Simulation summary

Formula & Symmetry & Case & Method & Average DOS within approximately ±0.2 eV of the Fermi level [states/eV per atom] & Mean Fermi speed [10⁵ m/s] \\
\hline
C₂HfTa & #166 & +0.8% uniaxial strain along [1-100] & PBEsol & 0.279 & 7.433 \\